{"compound": "LaAuO", "space_group": "P4/nmm", "method": "PBEsol", "remark": "doubtful: the gap is so narrow that the bands may be inverted", "me* [m0]": 0.24}
{"compound": "LiSrHTa2O7", "space_group": "Ama2", "method": "PBEsol", "ΔHf [eV per atom]": -2.71}
{"compound": "(001)-oriented LaPb surface", "space_group": "I4_1/amd", "system": "16.6 Å thick", "method": "PBEsol", "near-Fermi-level density of states (DOS, window half-width ≈ 0.2 eV) [states/eV per atom]": 0.785}
{"compound": "Ba4PtPdBr2", "space_group": "P2/m", "system": "neutral palladium-site vacancy (VPd), 32 atoms/cell", "method": "r2SCAN", "average outward relaxation of the first-neighbor shell around the defect [angstrom]": 0.072, "displacement d_max of the most displaced host atom [angstrom]": 0.077}
{"compound": "MnPdCu4", "space_group": "F-43m", "system": "magnesium-for-manganese substitution (MgMn), 1 in every 4 substituted", "method": "HSE03", "near-Fermi-level density of states (DOS, window half-width ≈ 0.4 eV) [states/eV per atom]": 0.291, "spin polarization P close to the Fermi level [%]": -5.49, "total spin magnetic moment of the cell [μ_B]": 14.14, "maximum site-projected spin moment [μ_B]": 4.541}
{"compound": "(11-20)-oriented HgSbAs surface", "space_group": "P3m1", "system": "21.8 Å thick", "method": "r²SCAN+SOC", "remark": "doubtful: it includes the strain energy of another functional's geometry", "surface formation energy [J m⁻²]": 0.20}
{"compound": "UPdSb2", "space_group": "P4/nmm", "method": "SOGGA11", "near-Fermi-level density of states (DOS, window half-width ≈ 0.4 eV) [states/eV per atom]": 1.707, "maximum site-projected spin moment [μ_B]": 1.725}
{"compound": "Cd4ZnTe5", "space_group": "I-4", "system": "selenium-for-tellurium substitution (SeTe) (next to 3 Cd and 1 Zn), 1 in every 15 substituted", "method": "r2SCAN", "length of lattice vector a [angstrom]": 10.17, "unit cell dimension c [angstrom]": 6.443, "average bond length at the dopant site (4 nearest neighbors) [angstrom]": 2.642, "per-atom volume change ΔV/V0 [%]": -1.340}
{"compound": "TaAsTe", "space_group": "Immm", "method": "PBEsol", "θD^el [K]": 295.7}
{"compound": "Hf4AuC2S", "space_group": "P-6m2", "system": "nitrogen-for-carbon substitution (NC), 1 in every 8 substituted", "method": "AM05", "remark": "doubtful: it includes the strain energy of another functional's geometry", "substitutional energy [eV]": -1.55}
{"compound": "PdAuIn", "space_group": "R-3m", "method": "r²SCAN+SOC", "computed band gap [eV]": 0.00}
{"compound": "Mg2Y3Au2AgIn", "space_group": "Cm", "system": "platinum-for-gold substitution (PtAu), 1 in every 6 substituted", "method": "OFR2", "remark": "doubtful: it includes the strain energy of another functional's geometry", "substitutional energy [eV]": -0.73}
{"compound": "Hf2Pt2Se5Te3", "space_group": "Pm", "system": "neutral fluorine in an interstitial position (F_i), pure-element reservoirs, 24-atom supercell", "method": "MS1", "remark": "doubtful: it includes the strain energy of another functional's geometry", "E_f [eV]": -1.95}
{"compound": "(10-10)-oriented MgIn2P2 surface", "space_group": "P6_3/mmc", "system": "6.8 Å thick", "method": "HSE06", "computed band gap [eV]": 0.00}
{"compound": "(010)-oriented EuCl2 surface", "space_group": "Pnma", "system": "8.8 Å thick", "method": "PBEsol", "CBM depth below vacuum [eV]": 2.53}
{"compound": "Ni2Cu", "space_group": "C2/c", "system": "(001) surface, 8.1 Å film", "method": "r²SCAN+rVV10", "remark": "doubtful: it includes the strain energy of another functional's geometry", "surface formation energy [J m⁻²]": 2.16}